Simulation summary

Compound; Symmetry; Functional; Optical index n; Birefringence Δn
Be₃OF₄; Amm2; r²SCAN, of the electrons alone, at long wavelengths; 1.429; 0.007
Rb₂NaGaAs₂; Ibam; r²SCAN, of the electrons alone, at long wavelengths; 2.539; 0.430
Li3Al3O2(CN2)4; P-3m1; r²SCAN, of the electrons alone, at long wavelengths; 1.802; 0.306
In₃GaBr₄; Pmm2; r²SCAN, of the electrons alone, at long wavelengths; 2.742; 0.328
Cs₂MgRu(CN)₆; Fm3̄m; r²SCAN, of the electrons alone; 1.687; 0.000
BeFeF₄; I4̄; PBE+U, of the electrons alone, at long wavelengths; 1.314; 0.005
Sr4Ta2O9; P321; HSE06, of the electrons alone, at long wavelengths; 1.878; 0.108
Cs4BiBr3; C2/m; r²SCAN, of the electrons alone, at long wavelengths; 2.008; 0.354
AgInSn₂S₆; C2/m; r²SCAN, of the electrons alone, at long wavelengths; 2.695; 0.368
Ra₃BaO₄; P6̄m2; r²SCAN, of the electrons alone, at long wavelengths; 2.030; 0.018
(C₂H₈N)₂(Br₂)Br₂; C2/m; r²SCAN, of the electrons alone, at long wavelengths; 1.831; 0.674
rhombohedral perovskite cesium germanium iodide; -; r²SCAN, of the electrons alone, at long wavelengths; 2.611; 0.021
Sr₂CaF₆; Immm; r²SCAN, of the electrons alone, at long wavelengths; 1.474; 0.001
Cs₂MgFe(CN)₆ (cesium magnesium hexacyanoferrate(II)); Fm3̄m; r²SCAN, of the electrons alone; 1.696; 0.000
Li₄H(NH₂)₃; P1; HSE06, of the electrons alone, at long wavelengths; 1.600; 0.014
AgAl5S8; F-43m; r²SCAN, of the electrons alone, at long wavelengths; 2.440; 0.000